Simulation summary

When a Ga atom (bonded to 4 O and 1 H; to 5 O without the defect; 2.03 Å from the defect) at an O vacancy holding two H (charge +2; as one H on metal and a hydroxyl; the missing O was bonded to 1 In and 3 Ga; nearest metals Ga at 1.9 Å, Ga at 2.2 Å, Ga at 2.3 Å, In at 2.5 Å and Ga at 3.6 Å) in indium gallium oxide (amorphous, 1 In per 5 Ga) is calculated with LAK on r2SCAN geometries (remark: such values missed their lab check; a learned potential made the glass), the quadrupole interaction constant C_Q of the ⁷¹Ga nucleus is 18.9 MHz.
We ran r2SCAN+rVV10 on Ir2 cluster on Cu(111) (most stable 3D or vertical isomer) and found that its r_min(Ir-Ir) within the cluster is 2.26 angstrom, its closest contact with a surface Cu atom is 2.35 angstrom, its cluster charge by Bader (QTAIM) partitioning is -0.36 e, its net spin magnetization of the cluster by Hirshfeld partitioning is 2.5 μ_B and its E_adh (vs. isolated cluster at its as-adsorbed geometry, positive if bound) is 3.77 eV.
When a substitutional Hg impurity at the Ga site in gallium mononitride (net magnetization 2 μB (q = +1), 1 μB (q = 0)) is calculated with r2SCAN + one-dimensional multiphonon theory with HSE06 coupling (remark: one charge would lose its carrier to a band; the carrier changes its orbital on the way; near or past the s-wave limit, so it only shows fast capture; such values missed their lab check badly, and real capture can be far faster), the direct nonradiative multiphonon hole capture cross section at T = 300 K, initial charge state 0 is 4.3e-16 cm².
We ran PBEsol ΔSCF on r2SCAN+rVV10 geometries on a C atom (in C2H5O2; bonded to 3 H and C) of reacted acetic acid (turned into C2H5O2 (with H from the slab, on Si)) on H/Si(110) (1 ML, one H on each top Si) (0.80 nm⁻² coverage) (remark: other products may be lower) and found that its C 1s XPS peak position on a binding-energy scale zeroed at the adsorbate-free surface's vacuum level and calibrated with one measured line is 289.77 eV.
We ran r2SCAN on interstitial O paired with a H interstitial in monoclinic gallium sesquioxide (charge -1, C1 but nearly Cs symmetry, atom: the defect's H, with 1 O as neighbours) and found that its H···A distance (A = nearest acceptor faced by O–H, here O) is 1.34 angstrom, its R(O···O) to the nearest acceptor faced by the O–H group is 2.33 angstrom and its O–H···O bond angle for the closest acceptor that O–H points towards is 176 °.
We ran scalar-relativistic LDA on an isolated pair of neutral Be and Ba atoms (lowest electronic state found, classical scattering by the repulsive part of the potential, by centre-of-mass energy) (remark: not checked against measurements) and found that its momentum-transfer cross section at 100 eV is 2.84 Å², its momentum-transfer cross section at 300 eV is 1.47 Å², its momentum-transfer cross section at 1000 eV is 0.641 Å² and its momentum-transfer cross section at 3000 eV is 0.261 Å².
We ran LAK on r2SCAN geometries on F-doped β-Ga2O3 (C2/m, 5.56% of O sites substituted, 3.2×10²¹ cm⁻³) (neutral dopant in a periodic supercell, site coordinated by 3 Ga (1 tetrahedral), undoped r2SCAN lattice parameters, C_s site symmetry, without SOC) (remark: the same calculation in HSE06 missed its lab check; another form is close in energy, and other methods may prefer it) and found that its Moss–Burstein shift from rigid-band filling of the pure host to the same electron concentration is 1.893 eV, its optical mass for the same number of electrons added to the frozen bands of the undoped host is 0.587 m_0 and its unscreened free-carrier plasma energy from rigid filling of the undoped host's conduction bands to the same electron concentration is 2.73 eV.
We ran RPBE on diffusion of the pair of substitutional Si and a vacancy on Ti sites along the Σ5 (210)[001] symmetric tilt grain boundary in rock-salt TiN (remark: not checked against measurements; not relaxed in its magnetic state) and found that its ΔE_m ([001]) is 3.03 eV, its lowest-direction migration energy relative to bulk is -0.28 eV and its migration barrier in the easiest direction minus the bulk's, plus the segregation energy is -1.38 eV.
We ran ωB97M-V//r2SCAN+rVV10 on InMe3 adsorbed on hydroxylated α-Al2O3(0001), with 15.3 bridging OH per nm² (coverage 0.73 per nm², intact) (remark: not checked against measurements) and found that its binding energy to the surface (negative if bound) is -1.30 eV.
We ran r2SCAN-D4//ωB97X-D3(BJ) on the gas-phase dissociative ionization e⁻ + SnMe3(SiH3) → SnMe3 + SiH3⁺ + 2 e⁻ (remark: not checked against measurements) and found that its thermochemical onset at 0 K is 11.00 eV.
When a full inhibitor layer of 3-hexyne (bound by hexyne + H* → C6H11*) on amorphous TiO2 with 4.1 OH per nm² (1.46 nm² cell, 2.7 molecules per nm²) is calculated with r2SCAN+rVV10 (remark: one patch of a glass that a learned potential made; sensitive to the site), the mean d_C-O at the adsorbate-surface interface is 1.36 angstrom, the mean d_C-Ti at the adsorbate-surface interface is 2.56 angstrom, the mean Q_Bader of a molecule's largest adsorbed fragment is 0.68 e and the Δμ_z of the cell relative to the uninhibited surface, with z along the outward normal and positive meaning positive end outward is 0.78 e Å.
When aqueous complex formation ([Pb(H2O)6]^2+ + C2O4^2- = [Pb(C2O4)(H2O)2] + 4 H2O) (ligand, in any protonation state: oxalate) is calculated with r2SCAN-D4/SMD//B3LYP-D4 with no outer waters (remark: the same calculation in ωB97M-V/SMD missed its lab check; the method's mean absolute error on like measurements is 8.8 log units), the log K for binding at 25 °C is 15.4.
We ran ωB97X-D3(BJ) on the transition state of the gas-phase reaction HfCpCl3 + Si(NH2)(OSiH3)3 → Hf(NH2)Cl3 + Si(OSiH3)3(cyclo[CHCHCHCHCH]) (singlet path; second reactant: a molecular model of an amino group on oxide; surface modeled: silicon oxynitride) (remark: another of the model's groups binds in the highest saddle, which may lie too low) and found that its absolute value of the imaginary frequency is 99 cm-1, its Hf···O separation in the additional bonding contact between the reactants is 2.29 angstrom, its Mayer bond index of the additional Hf–O bond joining the two reactants is 0.33, its C···Si separation in the additional bonding contact between the reactants is 2.51 angstrom, its Mayer bond index of the additional C–Si bond joining the two reactants is 0.29 and its sum of Hirshfeld atomic charges Σq over the fragment from reactant 1 is -0.11 e.
When an O atom (bonded to 1 In, 1 Ga and 1 Zn; 3.26 Å from the defect) at interstitial H (charge -1; as a hydroxyl; nearest metals Zn at 2.6 Å, In at 2.8 Å, Ga at 2.9 Å, Ga at 2.9 Å and In at 3.1 Å) in amorphous InGaZnO4 with a low mass density of 5.53 g cm⁻³ is calculated with r2SCAN (remark: such values missed their lab check; a learned potential made the glass; it may ionize in a larger cell; metals trap two of the electrons, and in HSE06 such forms are almost never as stable as charge +1), the ¹⁷O QCC (C_Q) is 4.72 MHz and the asymmetry parameter η of the electric field gradient tensor is 0.38.
When wz-Al0.67Sc0.33N with a cation-site La concentration of 16.7% (Al24Sc16La8N48 SQS (one configuration), (0001) film strained biaxially by +3%, homogeneous +P to -P or reverse switching through the layered hexagonal structure) is calculated with r2SCAN+rVV10, the mean anion shift relative to the cation sublattice is 0.828 angstrom and the effective anion charge averaged over the switching path is -3.11 e.
We ran PBE0-D3(BJ)//ωB97X-D3(BJ) on the gas-phase DI channel e⁻ + AlFI2 → 2e⁻ + AlI2⁺ + F (remark: not checked against measurements) and found that its thermochemical onset at 0 K is 13.44 eV.
When acetylacetonate release IrO(acac)* → IrO* + acac* on iridium (211) (acac: acetylacetonate) is calculated with RPBE//rev-vdW-DF2 (remark: this method puts whole depositions too far uphill), the reaction energy with each species adsorbed separately is -1.07 eV.
We ran HSE06 on a substitutional Co impurity at the Si site in 4H-carborundum (ground-state structure at each charge state q) (remark: the spin is unsure; not checked against measurements) and found that its (0/-1) charge transition level above the VBM at -1.5% hydrostatic volume change is 1.339 eV, its (0/-1) charge transition level above the VBM at +1.5% hydrostatic volume change is 1.241 eV, its (0/-1) charge transition level above the VBM at -2% biaxial strain in the (001) plane is 1.490 eV, its (0/-1) charge transition level above the VBM at +2% biaxial strain in the (001) plane is 0.956 eV, its (0/-1) charge transition level above the VBM at -1% strain under uniaxial stress along [100], most favorable defect orientation is 1.263 eV and its (0/-1) charge transition level above the VBM at +1% strain under uniaxial stress along [100], most favorable defect orientation is 1.195 eV.
We ran HSE06 on r2SCAN geometries on Fe substituting for Cd at the I2 intrinsic stacking fault on (0001) in hexagonal cadmium(II) selenide (P6_3mc) (defect charge of +1) (remark: not checked against measurements) and found that its dopant segregation energy at the site closest to the fault plane, taken from the side of the polar fault with the lower dopant energy, negative values meaning segregation is favored is 0.030 eV and its minimum segregation energy over sites near the planar fault, for the side of the polar fault on which the defect has the lower energy, negative if bound to the fault is 0.006 eV.
We ran DD-PBE0 on an O vacancy in amorphous In-Ga-Zn oxide (In:Ga:Zn = 5:1:3) (remark: a learned potential made the glass; not checked against measurements; some of its traps are shallow in r2SCAN, and may ionise in a larger cell) and found that its σ over samples of E(+2/0), each charge state at its most stable site is 0.11 eV.
We ran r2SCAN on r2SCAN+rVV10 geometries on a surface Hf atom (bonded to 5 O, and to 2 F of the adsorbate; 1.3 Å below the adsorbate-free surface's top heavy atom) beside reacted ClF3 (split into ClF (on O) and 2 × F (on Hf)) on bare, unpassivated (-111) surface of the monoclinic polymorph of HfO2 (0.76 nm⁻² coverage) (remark: other products may be lower) and found that its atoms-in-molecules (AIM) charge on Hf in the ground state is 2.68 e and its atoms-in-molecules (AIM) charge on Hf with the core vacancy present and its charge counted is 2.85 e.
We ran r2SCAN on an O vacancy occupied by two H in amorphous In-Ga-Zn oxide with In:Ga:Zn = 2:1:1 (remark: a learned potential made the glass; not checked against measurements; the RPA puts such levels lower in energy) and found that its spread (1σ) of the +2/0 defect transition level over sites is 0.20 eV and its σ[ε(+2/0)] over sites, any downhill hops included for each charge state is 0.25 eV.
We ran PBEsol on V_W-mediated Ti_W diffusion in wolfram (path: the lowest for long-range travel) (remark: a rival form or path lies close; this method missed its lab check) and found that its lowest principal value of the elastic dipole difference, saddle point minus orientation-averaged ground state (positive = expansive) is -4.3 eV, its middle eigenvalue of ΔP = P_saddle − ⟨P_ground state⟩, with ⟨ ⟩ the average over orientations (positive for lattice expansion) is 5.1 eV and its highest principal value of the activation elastic dipole tensor (saddle point minus orientation-averaged ground state, positive for expansion) is 5.3 eV.
When HF* on the Si-terminated RhSi(011) surface (MnP structure type, axes b < a < c) is calculated with detailed balance with unit sticking on RPBE//rev-vdW-DF2 (remark: the same calculation in rev-vdW-DF2 missed its lab check on binding energies), the base-10 logarithm of the desorption rate constant in s⁻¹ at 200 °C is 12.9, the base-10 logarithm of the desorption rate constant in s⁻¹ at 300 °C is 13.0 and the base-10 logarithm of the desorption rate constant in s⁻¹ at 400 °C is 13.0.